A surface Al atom (bonded to 3 O, and to N of the adsorbate; 0.3 Å above the adsorbate-free surface's top heavy atom) beside intact adsorbed SiH2(NMe2)2 on bare (0001) surface of α-Al2O3 (0.73 nm⁻² coverage) was studied in r2SCAN on r2SCAN+rVV10 geometries (remark: partly dissociated, with a bond stretched by over 18%; a bond of the surface opens), where its Al Bader charge (ground state) equals 2.46 e and its final-state partial charge on Al from Bader analysis, including the charge of the core hole equals 2.93 e.
Within r2SCAN on r2SCAN+rVV10 geometries, a surface Al atom (bonded to 3 N and F; 1.8 Å below the adsorbate-free surface's top heavy atom; one of 2 alike) beside intact adsorbed H2S on (0001) surface of AlN with three fluorine atoms for every four outermost aluminum atoms (1.00 nm⁻² coverage) (remark: the slab has an unscreened polarization field; a bond of the surface opens) is found to have an Al Bader charge (ground state) of 2.42 e, a final-state partial charge on Al from Bader analysis, including the charge of the core hole of 2.68 e and an initial-state ΔBE(Al 2p3/2) range across like atoms (max − min) of 0.14 eV.
An Al atom (bonded to 3 O at 1.85 to 1.90 Å and 1 Ta at 2.71 Å; 2.4 Å into the amorphous Al2O3 from the electrode's outer plane) in a stack of Al2O3 (amorphous) contacted on both sides by TaN(001) was studied in r²SCAN (remark: one small model of the interface; the stack has a lower, rebuilt form), where its Al Bader charge (ground state) equals 1.52 e and its change in the atom's electron count on creating its core hole, for bands within about 1 eV of the Fermi level equals 0.03.
An Al atom (in AlCl2; bonded to 2 Cl, and to 3 O of the surface) of the adsorbed product of the step O-H* + AlCl3 → O-AlCl2* + HCl on hydroxylated β-Ga2O3(010), with 5.8 terminal OH and 5.8 bridging OH per nm² (coverage 0.73 per nm²) was studied in r2SCAN on r2SCAN+rVV10 geometries (remark: the product may have lower forms), where its Al Bader charge (ground state) equals 2.47 e, its final-state partial charge on Al from Bader analysis, including the charge of the core hole equals 2.79 e and its adsorbate's uptake of Bader electrons in response to core ionisation (overstates the charge transfer) equals 0.36.
Within r²SCAN, an Al atom (bonded to 1 H at 1.78 Å, 1 O at 1.97 Å and 4 Ti at 2.74 to 2.88 Å; bonded to the added H; in the electrode's outer plane) at interstitial H (0.9 Å outside the electrode's outer plane) in a stack of amorphous HfO2 between Ti3AlC(001) electrodes (remark: one small model of the interface; the stack's own moments are left out) is found to have an Al Bader charge (ground state) of 0.10 e.
Al on Zn's site next to a vacancy of Zn in zinc-blende ZnSe [F-43m] (charge -1, atom: Al with 4 Se at 2.35 to 2.43 Å, part of the defect) was studied in r²SCAN, where its net Bader charge on Al in the ground state equals 2.16 e.
An Al atom (bonded to 3 C, and to N of the surface) of intact adsorbed AlMe3 on NH/TiN(111) (1 ML, bulk-continuation N sites) (1.08 nm⁻² coverage) was studied in r2SCAN on r2SCAN+rVV10 geometries (remark: an idealized termination), where its Al Bader charge (ground state) equals 2.31 e.
Within r2SCAN on r2SCAN+rVV10 geometries, a surface Al atom (bonded to 6 Al, and to 2 O of the adsorbate; 0.2 Å above the adsorbate-free surface's top heavy atom) beside reacted RuO4 (split into O3Ru (on Al) and O (on Al)) on bare Al(111) (coverage 0.91 per nm²) (remark: other products may be lower) is found to have an Al Bader charge (ground state) of 1.36 e and a final-state partial charge on Al from Bader analysis, including the charge of the core hole of 0.41 e.
Within r²SCAN, substitutional bismuth on the aluminum site in rhombohedral perovskite lanthanum aluminate (charge +2, atom: Al with 6 O at 1.86 to 1.91 Å, 3.9 Å from the defect) is found to have a net Bader charge on Al in the ground state of 2.52 e and a change in Al Bader charge relative to the perfect crystal of 0.00 e.
Within r²SCAN, the Al_Y–N_O center in bixbyite yttrium(III) oxide (charge +3, on the Y site with 6 O at 2.25 to 2.33 Å, atom: Al with 3 O at 1.76 to 1.78 Å and 1 N at 1.91 Å, part of the defect) is found to have a net Bader charge on Al in the ground state of 2.44 e.
Within r2SCAN on r2SCAN+rVV10 geometries, an Al atom (bonded to O and 2 C, and to 2 Ni of the surface) of intact adsorbed AlMe2(OiPr) on clean NiSi(010) (Pnma setting, b the shortest axis) (0.44 nm⁻² coverage) (remark: the thin slab distorts; the surface is metastable, as it has a lower form; at best metastable, as a reacted form is lower) is found to have an Al Bader charge (ground state) of 2.24 e, a final-state partial charge on Al from Bader analysis, including the charge of the core hole of 1.85 e and an adsorbate's uptake of Bader electrons in response to core ionisation (overstates the charge transfer) of 1.04.
Within r2SCAN on r2SCAN+rVV10 geometries, an Al atom (bonded to O and 2 C, and to F of the surface) of intact adsorbed AlMe2(OiPr) on Si(100)-(2×1), with one F on each dimer atom (coverage 0.85 per nm²) (remark: at best metastable, as a reacted form is lower) is found to have an Al Bader charge (ground state) of 2.35 e, a final-state partial charge on Al from Bader analysis, including the charge of the core hole of 2.53 e and an adsorbate's uptake of Bader electrons in response to core ionisation (overstates the charge transfer) of 0.15.
Within r²SCAN, an added Al atom in trigonal niobium subnitride [P-31m] (kick-out configuration on an N site) is found to have a q_Bader(Al) of 0.48 e, a local magnetic moment on Al of 0 Bohr magnetons, a relaxation volume of 18.3 Å3, a closest Al-Nb contact of 2.38 Å and a closest Al-N contact of 2.82 Å.